Simulation summary

TaNb3S8 (R3m, No. 160)
functional: LDA
remark: doubtful: the cells may differ in a second way, such as a distortion that only some of them made, so their differences needn't come from the stated change
electronic density of states near the Fermi level (within about 0.4 eV): 0.669 states/eV per atom

Hf2MoZn2 (Cmmm, No. 65), Ti substitutional on Mo, 1/7 substitution
functional: r2SCAN
electronic density of states near the Fermi level (within about 0.4 eV): 0.719 states/eV per atom

Zr4MoIr3 (I4/mmm, No. 139), Ru substitutional on Ir (site 2 of 2), 1/12 substitution
functional: HSE06
electronic density of states near the Fermi level (within about 0.4 eV): 0.317 states/eV per atom

MoAl5 (R-3c, No. 167)
functional: vdW-DF3-opt1
electronic density of states near the Fermi level (within about 0.4 eV): 0.274 states/eV per atom

Ti5Ir3 (P4/mmm, No. 123), Mg substitutional on Ti (site 3 of 3), 1/20 substitution
functional: HSE06
electronic density of states near the Fermi level (within about 0.4 eV): 0.387 states/eV per atom

Ti4Ga2AlGe5 (C2, No. 5), Hf substitutional on Ti (12-fold site), 1/16 substitution
functional: r2SCAN
electronic density of states near the Fermi level (within about 0.4 eV): 0.417 states/eV per atom

TaW7 (Pm-3, No. 200), Hf substitutional on Ta, 1/8 substitution
functional: r2SCAN+SOC
remark: doubtful
electronic density of states near the Fermi level (within about 0.4 eV): 0.489 states/eV per atom

CoAlGe (P4/nmm, No. 129)
functional: r2SCAN+rVV10
electronic density of states near the Fermi level (within about 0.4 eV): 0.361 states/eV per atom
degree of spin polarisation around EF: 19.88 %
maximum atom-resolved spin moment: 0.646 μB

Hf2Ta2NbC5 (I4/mmm, No. 139)
functional: r2SCAN+SOC
electronic density of states near the Fermi level (within about 0.4 eV): 0.281 states/eV per atom

NbMo3Al4 (I4mm)
functional: TM
electronic density of states near the Fermi level (within about 0.4 eV): 0.657 states/eV per atom
energy of mixing ΔE_mix (reference states: MoAl and NbAl, both in space group P4/nmm): 10.53 meV atom⁻¹

Nb4O5 (P42/nmc, No. 137), vanadium substitutional on Nb, 1/16 substitution
functional: PBEsol
electronic density of states near the Fermi level (within about 0.4 eV): 0.329 states/eV per atom

SnGe13C2 (Cm), As substituting for Ge (site 1 of 13), 1 in 39
functional: mBEEF
electronic density of states near the Fermi level (within about 0.4 eV): 0.159 states/eV per atom

Ti2Mo2S7Te (P3m1, No. 156), In substitutional on Ti (3-fold site), 1/8 substitution
functional: r2SCAN
electronic density of states near the Fermi level (within about 0.4 eV): 0.273 states/eV per atom
degree of spin polarisation around EF: 5.12 %
net magnetic moment of the simulation cell (spin only): 1.403 μB
maximum atom-resolved spin moment: 0.293 μB

La2AuGa7 (P-4m2), Ag substituting for Au, 1 in 4
functional: r2SCAN+SOC
electronic density of states near the Fermi level (within about 0.4 eV): 0.273 states/eV per atom

HfFe6Ga6 (Immm, No. 71), neutral Ga vacancy defect (site 3 of 3), 26-atom supercell
functional: PBEsol
electronic density of states near the Fermi level (within about 0.4 eV): 0.644 states/eV per atom
degree of spin polarisation around EF: -27.81 %
net magnetic moment of the simulation cell (spin only): 21.35 μB
maximum atom-resolved spin moment: 1.958 μB

Sr2Au3CuGa4 (C222), neutral Au vacancy (4-fold site), 30-atom cell
functional: HSE06
electronic density of states near the Fermi level (within about 0.4 eV): 0.375 states/eV per atom

TiV2Co9 (P4/mmm), Mo substituting for V, 1 in 8
functional: mBEEF
electronic density of states near the Fermi level (within about 0.4 eV): 0.715 states/eV per atom

Nb2V3Fe (R-3m, No. 166)
functional: WC
electronic density of states near the Fermi level (within about 0.4 eV): 1.067 states/eV per atom

HfPtPd2 (P4/mmm), Cu substituting for Pd, 25% Cu
functional: AM05
electronic density of states near the Fermi level (within about 0.4 eV): 0.713 states/eV per atom

Ni2GaSi (P4/mmm, No. 123), Zn substitutional on Ni, 1/16 substitution
functional: PBEsol
electronic density of states near the Fermi level (within about 0.4 eV): 0.274 states/eV per atom

Ag8Al3 (C2/m), neutral Al vacancy (next to 12 Ag), 33-atom cell
functional: r2SCAN+SOC
electronic density of states near the Fermi level (within about 0.4 eV): 0.274 states/eV per atom

L12 Ni3In, Ge substitutional on In, dopant: Ge, 12.5%
functional: r2SCAN
electronic density of states near the Fermi level (within about 0.4 eV): 0.750 states/eV per atom
degree of spin polarisation around EF: -46.87 %
net magnetic moment of the simulation cell (spin only): 6.461 μB
maximum atom-resolved spin moment: 0.325 μB

Co2Pt3Ni4 (C2/m, No. 12), Ag substitutional on Pt (next to 3 Co, 7 Ni and 2 Pt), 1/12 substitution
functional: rMS-RPBEl
electronic density of states near the Fermi level (within about 0.4 eV): 0.923 states/eV per atom
degree of spin polarisation around EF: -58.12 %
net magnetic moment of the simulation cell (spin only): 31.53 μB
maximum atom-resolved spin moment: 2.034 μB

Be3Nb (R-3m), Hf substituting for Nb (16-fold site), 1 in 12
functional: PBEsol
remark: doubtful: the average over energy may be far from the value at the Fermi level itself, and can even change the other way
electronic density of states near the Fermi level (within about 0.4 eV): 0.355 states/eV per atom

Y8Ge3TeSe4 (R-3m, No. 166)
functional: r2SCAN+rVV10
electronic density of states near the Fermi level (within about 0.4 eV): 0.239 states/eV per atom

Ag2CuSiS4 (I-4, No. 82), Sb substitutional on Cu, 1/4 substitution
functional: LDA
electronic density of states near the Fermi level (within about 0.4 eV): 0.444 states/eV per atom

La2ScRh4Ge3 (C222, No. 21), As substitutional on Ge (5-fold site), 1/9 substitution
functional: HSE06
electronic density of states near the Fermi level (within about 0.4 eV): 0.435 states/eV per atom

TiTaRuAl5 (P4/mmm, No. 123)
functional: optB88-vdW
electronic density of states near the Fermi level (within about 0.4 eV): 0.657 states/eV per atom

epsilon-Ti2N (P42/mnm), W substituting for Ti, 1 in 16
functional: v2-sregTM
electronic density of states near the Fermi level (within about 0.4 eV): 0.492 states/eV per atom

Sr2Pd4P3Sb (P-4m2, No. 115), Pb substitutional on Sb, 1/4 substitution
functional: PBEsol
electronic density of states near the Fermi level (within about 0.4 eV): 0.495 states/eV per atom

Hf2TaSn2Se10 (C2/m, No. 12), neutral Se vacancy defect (next to 2 Hf and 1 Sn), 45-atom supercell
functional: mBEEF
remark: doubtful: the cells may differ in a second way, such as a distortion that only some of them made, so their differences needn't come from the stated change
electronic density of states near the Fermi level (within about 0.4 eV): 0.205 states/eV per atom

Hf4Zr3N8 (C2/m, No. 12), Mo substitutional on Zr (site 2 of 2), 1/6 substitution
functional: r2SCAN
electronic density of states near the Fermi level (within about 0.4 eV): 0.259 states/eV per atom